DFT results

PBE gives dizinc stannate in Pbam, orthorhombic a calculated smallest direct gap of 1.127 eV.